{"formula": "V2MoS4Se2", "sg": "#156", "xc": "HSE06", "computed bandgap energy [eV]": 0.00}
{"formula": "SnGeO3", "sg": "#148", "case": "uniaxially strained by +2% along [11-20]", "xc": "PBEsol0", "computed bandgap energy [eV]": 3.42}
{"formula": "Al2Zr2TeSe", "sg": "#99", "case": "under biaxial strain of +2% in the (110) plane, other dimensions fixed", "xc": "PBEsol", "computed bandgap energy [eV]": 0.00}
{"formula": "Sr2ZrO2Se2", "sg": "#139", "case": "cell parameters taken from Sr2ZrO2S2", "xc": "CAM-B3LYP", "computed bandgap energy [eV]": 5.44}
{"formula": "Ti2Ni7", "sg": "#69", "xc": "PBEsol", "computed bandgap energy [eV]": 0.00}
{"formula": "Mn3Fe2Pd", "sg": "P3m1", "case": "on the lattice of Mn3Fe2Ni", "xc": "HSE06", "computed bandgap energy [eV]": 0.00}
{"formula": "K2BaMnV2O8", "sg": "#164", "case": "+2% (11-20) biaxial strain", "xc": "HSE12", "computed bandgap energy [eV]": 4.52}
{"formula": "B2Al2NP3", "sg": "#156", "case": "uniaxially strained by -1% along [11-20]", "xc": "r²SCAN", "computed bandgap energy [eV]": 0.00}
{"formula": "Ti5Al3", "sg": "#140", "xc": "PBEsol", "computed bandgap energy [eV]": 0.00}
{"formula": "K2VCl5Br", "sg": "#107", "case": "cell parameters taken from Tl2VCl5Br", "xc": "HSE06", "computed bandgap energy [eV]": 0.00}
{"formula": "PdPbCl6", "sg": "#166", "xc": "BEEF-vdW", "remark": "doubtful: it relaxed to a cell whose proportions differ from the given one's by over 8%", "computed bandgap energy [eV]": 0.89}
{"formula": "Y2Mn3RuSi4", "sg": "#115", "xc": "PBEsol+DMFT", "computed bandgap energy [eV]": 0.00}
{"formula": "NbW2S6", "sg": "#8", "xc": "vdW-DF2", "computed bandgap energy [eV]": 0.00}
{"formula": "Cr2OSBr2", "sg": "#59", "case": "under 0.5 GPa pressure", "xc": "PBE0", "computed bandgap energy [eV]": 2.93}
{"formula": "gamma-MgH2", "sg": "Pbcn", "case": "+1.6% uniaxial strain along [010]", "xc": "HSE06", "computed bandgap energy [eV]": 4.82}
{"formula": "PbZnSe2", "sg": "#122", "xc": "HSE06", "computed bandgap energy [eV]": 1.53}